Sb2GaAs3 (P3m1), in the In2GaAs3 lattice by WC → density of states within about 0.4 eV of the Fermi level 0.372 states/eV per atom
Ba2LaCu3O7 (Pmmm) by BLYP → density of states within about 0.4 eV of the Fermi level 0.470 states/eV per atom
WReS3Se (P3m1) by PBE+D3(BJ) → density of states within about 0.4 eV of the Fermi level 0.434 states/eV per atom, spin polarisation near the Fermi level 11.70 %, largest spin moment on one atom 0.372 μB
ZrTiN2 (P3m1) by DFT (PBEsol) → density of states within about 0.4 eV of the Fermi level 0.363 states/eV per atom